cod(ads) → cyclo[CCH2CH2CHCHCH2CH2CH](ads) + H(ads) on Rh(100) (cod: 1,5-cyclooctadiene) was studied in harmonic transition-state theory on r2SCAN+rVV10//rev-vdW-DF2 (remark: the same calculation in rev-vdW-DF2 missed its lab check on barriers), where its log10(k_f/s⁻¹) at 200 °C equals 11.7, its log10(k_f/s⁻¹) at 300 °C equals 11.9, its log10(k_f/s⁻¹) at 400 °C equals 12.0, its log10 of the backward rate constant in site⁻¹ s⁻¹ at 300 °C and unit coverages equals 6.1 and its log10 of the reaction probability per incident gas molecule at 300 °C equals 0.0.
an intermediate of the gas-phase ligand exchange Ta((CH3)3CN)(N(CH3)2)3 + AlH(CH3)2 → TaH((CH3)3CN)(N(CH3)2)2 + Al(N(CH3)2)(CH3)2 (singlet, with both the old and the new bonds) was studied in r2SCAN-D4//ωB97X-D3(BJ) (remark: not checked against measurements), where its relative enthalpy at 298 K (vs. separated reactants) equals -150.4 kJ mol⁻¹.
HfSi2 [Cmcm, orthorhombic] (C49 structure, axes c < a < b, in tension along [001], other stresses relaxed) was studied in RPBE (remark: past the first instability in r2SCAN), where its true axial stress σ_t under 12.5% tensile strain equals 16.9 GPa, its true axial stress σ_t under 15% tensile strain equals 19.3 GPa, its true axial stress σ_t under 17.5% tensile strain equals 21.3 GPa, its true axial stress σ_t under 20% tensile strain equals 22.6 GPa, its true axial stress σ_t under 22.5% tensile strain equals 23.4 GPa and its true axial stress σ_t under 23.8% tensile strain equals 23.4 GPa.
Within PBE0-D3(BJ)/SMD//B3LYP-D4 with no outer waters, the reaction [Ga(H2PO4)2(H2O)4]⁺ + H2PO4⁻ ⇌ [Ga(H2PO4)3(H2O)3] + H2O in water (ligand, in any protonation state: phosphate) (remark: the same calculation in ωB97M-V/SMD missed its lab check; the method's mean absolute error on like measurements is 10.0 log units; a structure keeps a stray imaginary mode) is found to have a log₁₀ K_bind (25 °C) of 10.1.
Within r2SCAN on HSE06 geometries, magnesium-site hafnium (Hf_Mg) in periclase (MgO) (charge 0, spin 1, about C2h symmetry, nucleus: O with 6 Mg at 2.07 to 2.11 Å, 4.74 Å from the atom with the most spin, mean of 4 alike) is found to have an electric quadrupole interaction constant eQV_zz/h of O-17 of 0.37 MHz and an atomic spin population (Voronoi partitioning) of 0.003 electrons.
Within HSE06 hybrid DFT, silicon-site carbon paired with sodium at an interstitial site (C_Si–Na_i) in α-quartz SiO2 [P3221, trigonal] (charge 0, spin 1/2, about C1 symmetry, nucleus: C with 3 O at 1.32 to 1.38 Å, part of the defect and with the most spin) is found to have a carbon-13 contact hyperfine coupling of 468 MHz, a dipolar ¹³C hyperfine coupling constant T (A∥ = a_iso + 2T) of 71.9 MHz, an atomic spin population (Voronoi partitioning) of 0.674 electrons, a site-projected net spin of s character (PAW sphere) of 0.072 electrons and a PAW-sphere p spin population of the atom of 0.353 electrons.
Cadmium-site gadolinium (Gd_Cd) in wurtzite CdS [P63mc, hexagonal] was studied in DD-RSH-CAM + a hydrogenic model with r2SCAN's band mass (remark: this method missed its lab check; 4f levels left out), where its donor level (+/0) above E_v equals 2.78 eV and its donor level (+/0) below E_c equals 0.03 eV.
P replacing Ir at the coincidence interface of IrAl(110) with O-terminated α-quartz SiO2(0001) (one solute atom per 1.27 nm², matched at 10:6 surface cells, rotated by 0°, SiO2 strained by 1.4% and -0.6%) was studied in RPBE (remark: the same calculation in r2SCAN missed its lab check; an idealized interface, with no sites tried inside the SiO2; the partner has distorted; the fracture surfaces are metastable; a lower, rearranged form isn't counted; the conductor would break within itself first; the bare oxygen-rich face may have a lower form), where its Rice-Wang strengthening energy per solute atom (positive = strengthening, negative = embrittling), solute remaining on the IrAl surface equals 0.08 eV.
An N atom (bonded to 5 Ta at 2.06 to 2.21 Å; 2.4 Å from the defect's centre; 2.1 Å into the electrode from the electrode's outer plane) at interstitial O (3.4 Å into the electrode from the electrode's outer plane) in a stack of monoclinic HfO2(001) film with TaN(001) top and bottom electrodes was studied in PBEsol ΔSCF on r2SCAN geometries (remark: atoms' shifts narrowly missed their lab check; one small model of the interface; the stack has a lower, rebuilt form; includes a wider rearrangement of the stack), where its N 1s CLS vs. the same atom with the defect absent equals -0.78 eV, its initial-state contribution to the N 1s core-level shift relative to the same atom without the defect equals -0.80 eV and its N 1s ΔBE, final-state part (with defect minus without, same atom) equals 0.02 eV.
Within r2SCAN meta-GGA, an ordered alloy with Bi on 1 of 8 N sites in AlN [P63mc] (wurtzite structure, neutral Al8N7Bi cell of symmetry P3m1, in shear on (10-10) along [-12-10], other stresses relaxed) is found to have a strain along the plane normal under 15.5% shear of 2.2 % and a strain along the plane normal under 17.5% shear of 2.6 %.
Within HSE06 on r2SCAN+rVV10 geometries, polar orthorhombic (Pca21) Hf0.5Zr0.5O2 with S on 1.56% of the anion sites (stress-free, one quasi-random Hf16Zr16O63S cell, uniform polarization reversal with oxygen crossing the cation planes, through Pbcm) (remark: not checked against measurements) is found to have a barrier height for polarization switching of 160.7 meV per formula unit.
Within DFT (PBEsol), the band of the rock of CH2 bonded to two Mo and N (mixed with the twist of CH2 bonded to two Mo and N; one mode per cell) at the reacting site after the step NMe2* → MeN=CH2* + H* (earlier: NMe2 is adsorbed alone) on bare Mo(110) surface (1.1 nm² cell) (remark: such values missed their lab check in r2SCAN+rVV10; the product may have lower forms) is found to have a wave number (harmonic) of 610 cm-1.
An isolated [100] nanowire with a diameter of 0.98 nm, made of PtSi [Pnma, orthorhombic] (28 atoms per repeat, as Pt14Si14, 300 K, current along the wire) was studied in r2SCAN meta-GGA (remark: not checked against measurements; partly reconstructed from the ideal cut), where its G_ball equals 3.11 G₀, its ballistic conductance per unit area equals 0.320 ×10¹⁵ S/m², its conductance per unit cross section relative to bulk in the ballistic limit equals 0.702 and its conductivity relative to bulk at the same constant relaxation time equals 0.398.
Within LDA on r2SCAN+rVV10 geometries, a free-standing 6-cation-layer (0001) slab of hexagonal P-3m1 La2O3 (indexed on a 3.9 × 3.9 × 6.1 Å cell, 2×2 cell, bare) (remark: not checked against measurements) is found to have a surface energy per unit area (mean of both faces) of 0.97 J/m^2, a ΔE with bulk hexagonal (P-3m1) as reference of 268.6 meV per cation and an unsigned vacuum potential jump ΔV_vac between opposite faces of 0.00 eV.
Within r2SCAN molecular dynamics, the recoil ejection of N from the surface of TiN(111), with a full layer of O in the places of the next N (kick along the outward normal to the N atom, which has 6 N-Ti bonds to the surface and lies 2.18 Å below the highest atom, 0.93 nm² cell at 0 K, one trajectory after a recoil of 18.31 eV) is found to have a height of the N atom above its initial position at 3.46 fs of 0.54 Å, a height of the N atom above its initial position at 7.37 fs of 1.07 Å, a height of the N atom above its initial position at 11.29 fs of 1.51 Å, a height of the N atom above its initial position at 16.64 fs of 2.05 Å, a height of the N atom above its initial position at 22.4 fs of 2.58 Å and a height of the N atom above its initial position at 28.17 fs of 3.02 Å.
The etch step (*Ge)GeH2F → *GeH + GeHF(g) (GeHF leaving) on (111) surface of germanium with every outermost atom terminated by a single hydrogen atom (1.25 nm² cell) was studied in transition-state theory on rev-vdW-DF2//r2SCAN+rVV10 (remark: r2SCAN+rVV10 missed its lab check on barriers; the products lie above the transition state), where its log10 of the barrier-crossing rate constant in s⁻¹ at 25 °C equals -10.7, its log10 of the barrier-crossing rate constant in s⁻¹ at 250 °C equals -0.5 and its log10 of the barrier-crossing rate constant in s⁻¹ at 600 °C equals 4.9.
4H-SiC:Zn (P63mc, [Zn] = 3.0×10²¹ cm⁻³, 6.25% of Si sites) (periodic array of neutral dopants, site beside 4 C (hexagonal), at the undoped r2SCAN lattice, site symmetry 3m, no spin-orbit coupling) was studied in TASK on r2SCAN geometries (remark: not checked against measurements; another form is close in energy, and other methods may prefer it; its carriers are neither clearly free nor bound), where its shift on doping of the fourth-lowest level into which the conduction band edge splits (minority spin) equals 0.774 eV and its spectral weight of the fourth-lowest level into which the conduction band edge splits (minority spin) equals 8 %.
WCl5(g) + 5/6 B2H6(g) = W(s) + 5/3 BCl3(g) + 5/2 H2(g) was studied in CCSD(T) with measured sublimation enthalpies, where its enthalpy change of the reaction at 298 K equals -2.51 eV.
Within r2SCAN+rVV10//rev-vdW-DF2, the reaction Al(iPr-amd)(C2H5)* → Al(C2H5)* + iPr-amd* on Al/Cu-terminated θ-CuAl2(101) (iPr-amd: N,N'-diisopropylacetamidinate) (remark: this method puts whole depositions too far uphill) is found to have a reaction energy at infinite separation of the adsorbed species of 0.39 eV.
the protonolysis reaction Ta(CH3)3Cl2 + CH3C(O)OH → Ta(CH3C(O)O)(CH3)3Cl + HCl in the gas phase was studied in transition-state theory with Eckart tunneling on ωB97M-V//ωB97X-D3(BJ) (remark: this method missed its lab check on rates), where its log10 of the reaction efficiency k/k_coll at 100 °C in the high-pressure limit equals -5.4, its log10 of the reaction efficiency k/k_coll at 200 °C in the high-pressure limit equals -5.5, its log10 of the reaction efficiency k/k_coll at 300 °C in the high-pressure limit equals -5.6 and its log10 of the reaction efficiency k/k_coll at 400 °C in the high-pressure limit equals -5.6.
An In atom (bonded to 6 O; 3.97 Å from the defect) at an O vacancy (charge 0; the missing O was bonded to 2 In, 1 Ga and 1 Zn; nearest metals Zn at 1.5 Å, Ga at 1.7 Å, In at 2.2 Å, In at 2.7 Å and In at 3.2 Å) in amorphous In-Ga-Zn-O (In:Ga:Zn = 3:2:1) was studied in HSE06 on r2SCAN geometries (remark: such values missed their lab check, which had only other elements; a learned potential made the glass), where its C_Q (e²qQ/h) of ¹¹⁵In equals -171 MHz.
Within HSE06//r2SCAN+rVV10, the reaction HBr(g) → HBr(surface, split or whole) on initially clean Cu2O(111) with 2.4 adsorbed HBr molecules per nm² (1.24 nm² cell) (remark: not checked against measurements; a rebuilt layer, which a real surface needn't reach) is found to have a mean reaction energy between zero coverage and this coverage of -1.93 eV and a mean reaction energy between 0.8 nm⁻² and this coverage of -2.05 eV.
Within rev-vdW-DF2, the band of the skeletal bend at CH bonded to two C and Ru (mixed with the antisymmetric Ru-C stretch of CH bonded to two C and Ru; the higher in wavenumber of 2 such; one mode per cell) at the reacting site after the step Ru(chd)(CO)3 → Ru(chd)(CO)2* + CO (chd = 1,3-cyclohexadiene) on β-Si3N4(0001) functionalized with NH2 at 6.0/nm² and NH at 6.0/nm² (1.5 nm² cell) (remark: such values missed their lab check in r2SCAN+rVV10; the product may have lower forms) is found to have a wave number (harmonic) of 625 cm-1.
The recoil ejection of F from the surface of fluorinated (-111) surface of monoclinic ZrO2 with 18.0 fluorine atoms per square nanometer (kick along the outward normal to the F atom, which has 1 F-Zr bond to the surface and is outermost, 1.33 nm² cell at 0 K) was studied in r2SCAN+rVV10 on r2SCAN geometries (remark: not checked against measurements), where its energy cost of removing a neutral fluorine atom with all atomic positions fixed equals 6.68 eV.